Calculated properties

r2SCAN predicts that Y₂RhIn₃ intermetallic [Pmm2] has an ε2 at 3 eV excluding the intraband (Drude) term of 14 and an ε2 at 5 eV excluding the intraband (Drude) term of 7.6.
r2SCAN predicts that Pd₅Bi₂Sb₂ (palladium bismuth antimonide) [C2/m] has an ε2 at 3 eV excluding the intraband (Drude) term of 13 and an ε2 at 5 eV excluding the intraband (Drude) term of 8.7.
r2SCAN gives La₂Pt₂Ag₃ intermetallic [C2/m] an ε2 at 3 eV excluding the intraband (Drude) term of 11 and an ε2 at 5 eV excluding the intraband (Drude) term of 8.0.
r2SCAN gives Pd6CuAs [I4/mmm] an ε2 at 3 eV excluding the intraband (Drude) term of 12 and an ε2 at 5 eV excluding the intraband (Drude) term of 6.2.